When a C atom occupying an O lattice site in α-Al2O3 (space group R-3c) (μ_tot(q = 0) = 2 μB, μ_tot(q = -1) = 1 μB) is calculated with DD-r²SCAN (remark: from an extrapolated curve; such barriers missed their lab check, and real ones can be far lower), the E_b,p (classical, CC diagram, q = -1 before capture) is 2.13 eV.